Zn2ScSb (I4/mmm), constrained to the ScAu2Sb lattice / WC / DOS within ~0.2 eV of EF 0.709 states/eV per atom / average vF 5.308 10⁵ m/s
VTaCSe2 (P3m1) / r2SCAN+rVV10 / DOS within ~0.2 eV of EF 0.227 states/eV per atom